tetragonal Li4ZrTiSi2O10 in P4mm, under biaxial strain of +1.2% in the (001) plane; PW91+U; hole mass (harmonic mean over directions): 1.538 m_e